First-principles data

The point defect Rh(Ga) in hexagonal GaN (charge +1, spin 1/2, about C1 symmetry, nucleus: Ga with 4 N at 1.94 to 1.99 Å, 3.24 Å from the atom with the most spin) was studied in hybrid DFT (HSE06), where its quadrupole coupling eQVzz/h of ⁶⁹Ga equals 12.5 MHz, its field-gradient asymmetry η equals 0.46, its net spin on the atom (in its Voronoi cell) equals 0.004 electrons, its net s spin on the atom (in its PAW sphere) equals 0.001 electrons, its net p spin on the atom (in its PAW sphere) equals 0.004 electrons and its net d spin on the atom (in its PAW sphere) equals 0.001 electrons.
Within PBEsol on HSE06 geometries, Pd on Ga's site in beta-Ga2O3 (space group C2/m) (charge 0, spin 1/2, on the Ga site with 6 O at a mean 2.00 Å, about C1 symmetry, nucleus: Ga with 6 O at 1.89 to 2.10 Å, 3.08 Å from the atom with the most spin) is found to have a quadrupole coupling eQVzz/h of ⁶⁹Ga of -9.28 MHz and a net spin on the atom (in its Voronoi cell) of 0.001 electrons.